When orthorhombic AlV₂ [Cmcm, orthorhombic] (under 3 GPa pressure) is calculated with r²SCAN, the distance from V to its farthest first-shell neighbor is 3.143 angstrom and the volumetric strain is -1.733 %.

We ran r²SCAN on orthorhombic V₂Mg₃O₈ [Cmce, orthorhombic] ((001) plane strained biaxially by -0.5%) and found that its distance from V to its farthest first-shell neighbor is 1.791 angstrom and its strain perpendicular to the (001) plane is 0.373 %.